{"compound": "As-doped 4H-SiC (P6₃mc, 3.0×10²¹ cm⁻³, 6.25% of C sites substituted)", "system": "neutral impurity under periodic boundary conditions, hexagonal-layer site surrounded by 4 Si, site-symmetry group 3m, cell held at the undoped r2SCAN lattice, without spin-orbit coupling", "method": "r²SCAN", "remark": "not checked against measurements; another form is close in energy, and other methods may prefer it; its carriers are neither clearly free nor bound; the conduction band edge is ill-defined", "change in energy on doping of the lowest level arising from the conduction band edge splitting [eV]": -1.530, "spectral weight of the lowest level formed by splitting of the conduction band edge Ec [%]": 14, "doping-induced shift of the second-lowest level of the split conduction band edge [eV]": -0.219, "CB-edge spectral weight in the 2nd-lowest split level [%]": 14, "shift of the third-lowest component of the split CBM relative to the undoped CBM [eV]": 0.024, "spectral weight of the third-lowest level into which the conduction band edge splits [%]": 45}
{"compound": "heavily bismuth-doped germanium (Fd-3m, 3.12% of sites substituted, 1.4×10²¹ cm⁻³)", "system": "periodically repeated neutral dopants, lattice constants fixed at the undoped r2SCAN values, no SOC, L-point conduction band edge", "method": "HSE06 on r2SCAN geometries", "remark": "not checked against measurements", "change in energy on doping of the lowest level arising from the conduction band edge splitting [eV]": -0.329, "spectral weight of the lowest level formed by splitting of the conduction band edge Ec [%]": 23, "doping-induced shift of the second-lowest level of the split conduction band edge [eV]": -0.054, "CB-edge spectral weight in the 2nd-lowest split level [%]": 73}
{"compound": "Sb-doped 4H-SiC (P6₃mc, 3.0×10²¹ cm⁻³, 6.25% of C sites substituted)", "system": "neutral impurity under periodic boundary conditions, hexagonal-layer site surrounded by 4 Si, site-symmetry group 3m, cell held at the undoped r2SCAN lattice, without spin-orbit coupling", "method": "TASK on r2SCAN geometries", "remark": "not checked against measurements; another form is close in energy, and other methods may prefer it; the conduction band edge is ill-defined", "shift ΔE of the lowest CBM-derived majority-spin level upon doping [eV]": -0.360, "spectral weight of the lowest sublevel of the split conduction band edge (majority spin) [%]": 15, "shift of the second-lowest majority-spin component of the split CBM relative to the undoped CBM [eV]": 0.133, "spectral weight of the second-lowest level into which the conduction band edge splits (majority spin) [%]": 42, "shift on doping of the third-lowest level into which the conduction band edge splits (majority spin) [eV]": 0.359, "spectral weight of the third-lowest level into which the conduction band edge splits (majority spin) [%]": 19}
{"compound": "c-Ge (Fd-3m) at a substitutional As doping level of 6.8×10²⁰ cm⁻³ (atomic fraction 1.56%)", "system": "periodically repeated neutral dopants, lattice constants fixed at the undoped r2SCAN values, no SOC, L-point conduction band edge", "method": "LAK on r2SCAN geometries", "remark": "not checked against measurements", "change in energy on doping of the lowest level arising from the conduction band edge splitting [eV]": -0.340, "spectral weight of the lowest level formed by splitting of the conduction band edge Ec [%]": 16, "doping-induced shift of the second-lowest level of the split conduction band edge [eV]": -0.037, "CB-edge spectral weight in the 2nd-lowest split level [%]": 81}
{"compound": "heavily gallium-doped germanium (Fd-3m, 3.12% of sites substituted, 1.4×10²¹ cm⁻³)", "system": "periodically repeated neutral dopants, lattice constants fixed at the undoped r2SCAN values, no SOC, L-point conduction band edge", "method": "LAK on r2SCAN geometries", "remark": "not checked against measurements", "change in energy on doping of the lowest level arising from the conduction band edge splitting [eV]": 0.069, "spectral weight of the lowest level formed by splitting of the conduction band edge Ec [%]": 74, "doping-induced shift of the second-lowest level of the split conduction band edge [eV]": 0.288, "CB-edge spectral weight in the 2nd-lowest split level [%]": 22}
{"compound": "c-Ge (Fd-3m) at a substitutional Tl doping level of 6.8×10²⁰ cm⁻³ (atomic fraction 1.56%)", "system": "periodically repeated neutral dopants, lattice constants fixed at the undoped r2SCAN values, no SOC, L-point conduction band edge", "method": "LAK on r2SCAN geometries", "remark": "not checked against measurements", "change in energy on doping of the lowest level arising from the conduction band edge splitting [eV]": 0.025, "spectral weight of the lowest level formed by splitting of the conduction band edge Ec [%]": 83, "doping-induced shift of the second-lowest level of the split conduction band edge [eV]": 0.196, "CB-edge spectral weight in the 2nd-lowest split level [%]": 13}
{"compound": "In-doped 4H-SiC (P6₃mc, 1.3×10²¹ cm⁻³, 2.78% of C sites substituted)", "system": "neutral impurity under periodic boundary conditions, hexagonal-layer site surrounded by 4 Si, site-symmetry group 3m, cell held at the undoped r2SCAN lattice, without spin-orbit coupling", "method": "LAK on r2SCAN geometries", "remark": "not checked against measurements; another form is close in energy, and other methods may prefer it", "shift ΔE of the lowest CBM-derived majority-spin level upon doping [eV]": -0.110, "spectral weight of the lowest sublevel of the split conduction band edge (majority spin) [%]": 68, "shift of the second-lowest majority-spin component of the split CBM relative to the undoped CBM [eV]": 0.124, "spectral weight of the second-lowest level into which the conduction band edge splits (majority spin) [%]": 18}